formula, system, functional, remark, result
bare Si(001)-2×1, "band of the skeletal bend at C bonded to four Si (mixed with the motion of the slab's own bonds; symmetric Si-C stretch of C bonded to four Si; one mode per cell) at the reacting site after the step SiH2Cl2(g) → SiHCl2* + H* (at the two atoms of one dimer (bare Si and bare C)), 2.4 nm² cell", GGA-PBEsol, not checked against measurements; the product may have lower forms, absolute IR intensity A per cell (E-field perpendicular to the surface) 0.0 km/mol
amorphous SiO2 surface carrying 4.1 × 10¹⁴ OH/cm², "band of the O-H stretch of hydrogen-bonded OH bonded to Si (the 2nd highest in wavenumber of 3 such; one mode per cell) at the reacting site after the step O-H* + Hf(NEtMe)4 → O-Hf(NEtMe)3* + HNEtMe, 1.5 nm² cell", r2SCAN+rVV10, "not checked against measurements; one small patch, and a learned potential made the glass; the product may have lower forms", absolute IR intensity A per cell (E-field perpendicular to the surface) 0.2 km/mol
β-Si3N4(0001) with 6.0 OH and 6.0 NH per nm², "band of the bend of NH bonded to two Si (mixed with the torsion of OH bonded to Si; bend of OH bonded to Si; the lower in wavenumber of 2 such; 9 modes per cell), 1.5 nm² cell", rev-vdW-DF2, not checked against measurements, absolute IR intensity A per cell (E-field perpendicular to the surface) 18 km/mol
otherwise H-covered 3C-SiC(001)-2×1, "band of the bend of SiH bonded to two C and Si (the lower in wavenumber of 2 such; one mode per cell) at the reacting site before the step C2H2(g) → C2H2* (at the two atoms of one dimer (bare Si and bare Si)), 1.5 nm² cell", rev-vdW-DF2, "not checked against measurements; less sure, as it couples to atoms that were held", absolute IR intensity A per cell (E-field perpendicular to the surface) 0.4 km/mol
"hydroxylated α-Al2O3(0001), with 15.3 bridging OH per nm²", "band of the bend of OH bonded to two Al (the 3rd highest in wavenumber of 4 such; 4 modes per cell) at the reacting site after the step O-H* + O-MoF5* → (O)2MoF4* + HF (earlier: MoF6 binds at O-H and loses F as HF), 1.4 nm² cell", GGA-PBEsol, "not checked against measurements; the product may have lower forms; rough, from few k-points", IR intensity per cell summed over both in-plane directions 860 km/mol
AlN(10-10) surface with each top-layer Al capped by one NH2 and each top-layer N by one H, "band of the antisymmetric C-H stretch of CH3 bonded to Si (6 modes per cell) at the reacting site after the step N-H* + SiMe3(NMe2) → N-SiMe3* + HNMe2, 0.9 nm² cell", GGA-PBEsol, not checked against measurements; the product may have lower forms, absolute IR intensity A per cell (E-field perpendicular to the surface) 14 km/mol
"HfO2(-111) (monoclinic, hydroxylated, terminal OH 2.3/nm², bridging OH 2.3/nm²)", "band of the skeletal bend at CH bonded to two C (mixed with the skeletal bend at C bonded to two C and N; the 3rd highest in wavenumber of 3 such; one mode per cell) at the reacting site after the step OH* + aniline → NHPh* + H2O, 1.3 nm² cell", r2SCAN+rVV10, not checked against measurements; the product may have lower forms, absolute IR intensity A per cell (E-field perpendicular to the surface) 1.5 km/mol
"GaN(10-10), with one F on each top Ga and one H on each top N", "band of the Ga-F stretch of F bonded to Ga (6 modes per cell), 1.0 nm² cell", r2SCAN+rVV10, not checked against measurements, absolute IR intensity A per cell (E-field perpendicular to the surface) 130 km/mol
clean Si0.75Ge0.25(001)-2×1, "band of the antisymmetric Si-H stretch of SiH2 bonded to Si (one mode per cell) at the reacting site after the step Si2H6(g) → Si2H5* + H* (at the two atoms of one dimer (bare Si and bare Si)), 2.4 nm² cell", rev-vdW-DF2, not checked against measurements; the product may have lower forms, absolute IR intensity A per cell (E-field perpendicular to the surface) 43 km/mol
bare Ge(001)-2×1, "band of the Ge-Si stretch of SiH2 bonded to Ge and Si (one mode per cell) at the reacting site after the step Si2H6(g) → Si2H5* + H* (at neighbouring atoms of two dimers in one row (bare Ge and bare Ge)), 2.6 nm² cell", GGA-PBEsol, "not checked against measurements; the product may have lower forms; rough, from few k-points", IR intensity per cell summed over both in-plane directions 0.6 km/mol
pristine Ru(0001), "band of the umbrella of CH3 bonded to O (one mode per cell) at the reacting site before the step OMe* + H* → MeOH (earlier: MeOH dissociates at a bond to H), 1.0 nm² cell", r2SCAN+rVV10, not checked against measurements, absolute IR intensity A per cell (E-field perpendicular to the surface) 0.5 km/mol
pristine Mo(110), "band of the antisymmetric N-H stretch of NH2 bonded to two Mo (one mode per cell) at the reacting site after the step NH3 → NH2* + H* (NH3 dissociates at a bond to H), 1.1 nm² cell", r2SCAN+rVV10, not checked against measurements; the product may have lower forms, absolute IR intensity A per cell (E-field perpendicular to the surface) 0.0 km/mol
"ZnO(0001) (wurtzite, hydroxylated, bridging OH 5.6/nm²)", "band of the bend of OH bonded to three Zn (the higher in wavenumber of 2 such; one mode per cell) at the reacting site after the step O-H* + MoO2Cl2 → O-MoO2Cl* + HCl, 1.1 nm² cell", r2SCAN+rVV10, not checked against measurements; the slab has an unscreened polarization field; the product may have lower forms, absolute IR intensity A per cell (E-field perpendicular to the surface) 0.1 km/mol
"sphalerite-type ZnS(110) with a 2:1 mix of molecular and dissociated (SH + H) H2S, totaling one molecule per surface Zn", "band of the S-H stretch of SH2 bonded to Zn (the 4th highest in wavenumber of 6 such; one mode per cell), 1.2 nm² cell", r2SCAN+rVV10, not checked against measurements, absolute IR intensity A per cell (E-field perpendicular to the surface) 0.0 km/mol